TiAgAl3 (No. 156), at 10 GPa by PBEsol -> cell volume per atom 16 Å³/atom
ZnMoO3 (R-3) by LDA (remark: doubtful: it includes the strain energy of another functional's geometry) -> ΔHf -1.9 eV atom⁻¹